Computed values

Within RPBE, NH2 adsorbed on the bare (111) facet of Rh (non-dissociative adsorption, θ = 1.01 nm⁻²) is found to have a minimum N-Rh distance between adsorbate N and surface Rh of 2.08 angstrom.